Simulation summary

r²SCAN gives a free-standing 0.55 nm thick (0001) film of dipalladium silicide in P-62m, hexagonal (3 atomic planes, Pd/Si termination top and bottom, bulk-truncated distance to the next Pd/Si layer 1.75 Å, 300 K, I ∥ [1-100]) (remark: not checked against measurements) a ratio of electrical conductivity to that of the bulk for a common constant relaxation time of 1.48.